Ni/Ag(110) (single adatom) / r2SCAN+rVV10 (remark: the adatom is metastable, as it's lower once it enters or rearranges the surface) / distance to the nearest Ag atom (at its lowest site): 2.49 Å / height above the clean surface's outermost atom (at its lowest site): 0.98 Å / Bader charge (at its lowest site): 0.11 e / magnitude of its Hirshfeld spin moment (at its lowest site): 1.03 μB